Within PBEsol, MnSnNP (P3m1) (+1% uniaxial strain along [1-100], other dimensions held) is found to have a N(E) within ~0.2 eV of EF of 0.515 states/eV per atom, a mean magnitude of the group velocity on the Fermi surface of 3.061 10⁵ m/s, a spin polarization near the Fermi level of -26.88 %, a maximum local spin moment of 2.037 Bohr magnetons, a strain energy Es of 0.525 meV atom⁻¹ and a σ (uniaxial, tension positive) of 1.095 GPa.
Ge₄SSe₃ (Pm, no. 6) (+1% axial strain along [010] at fixed cross-section) was studied in HSE06@PBE, where its computed smallest valence-to-conduction band gap at the same k-point equals 1.558 eV.
ZnPdO₂ (Pmna, no. 53) was studied in MACE-MPA-0 (machine-learned potential), where its cell volume per atom equals 12.6 Å^3/atom.
β-Ag₂Te ([010], [100] shear strain component = +1.5%) was studied in PET-OMAD-S (machine-learned potential), where its strain energy Es equals 0.260 meV atom⁻¹ and its τ_shear equals 0.255 GPa.
Within PBE, AlAs ([001], [110] shear strain component = +1.5%) is found to have a direction-averaged hole mass mh (harmonic mean) of 0.240 m₀, a strain energy Es of 0.846 meV atom⁻¹ and a τ_shear of 0.768 GPa.
Within AM05, Cu₂InAlO₄ (C2/m, no. 12) (+1% (001) biaxial strain) is found to have a computed smallest valence-to-conduction band gap at the same k-point of 1.132 eV.
Within LDA, VSnSe₄ (P3m1, no. 156) is found to have a magnetization M of 0.18 μB per atom.
Within PBE, WPdSi (Pnma, no. 62) (+1% (001) biaxial strain) is found to have a N(E) within ~0.4 eV of EF of 0.513 states/eV per atom, a strain energy Es of 2.373 meV atom⁻¹ and an average of the two in-plane principal stresses (tension taken as positive) of 2.571 GPa.
Within r2SCAN, Pb₂CGe (R3m, no. 160) is found to have a density of states at the Fermi energy of 0.218 states/eV per atom.
AlB₃N₄ (Imm2, no. 44) (P = 2 GPa) was studied in r2SCAN+D3(BJ), where its cell volume per atom equals 9.8 Å^3/atom.
WMo₂VSe₈ (P6̄m2, no. 187) (+0.5% (0001) biaxial strain) was studied in PBE+D3(BJ), where its cell volume per atom equals 19.8 Å^3/atom.
Within PBEsol, Cu₂CoAl (P3̄m1, no. 164) (uniaxially strained by -0.75% along [0001]) is found to have a N(E) within ~0.4 eV of EF of 0.713 states/eV per atom and a maximum local spin moment of 1.740 Bohr magnetons.